First-principles data

compound & symmetry & case & theory & remark & result \\
\hline
NiIrFeV & No. 47 & +1% biaxial strain in the (001) plane, other dimensions held & optB86b-vdW & doubtful & density of states within about 0.2 eV of the Fermi level 0.637 states/eV per atom; mean Fermi velocity 3.163 10⁵ m/s; spin polarisation near the Fermi level -39.69 %; largest spin moment on one atom 2.029 μB \\
GdLa$_{6}$Se$_{8}$ & No. 225 & - & GGA-PBEsol & - & density of states within about 0.4 eV of the Fermi level 0.833 states/eV per atom; spin polarisation near the Fermi level -39.58 %; largest spin moment on one atom 6.867 μB \\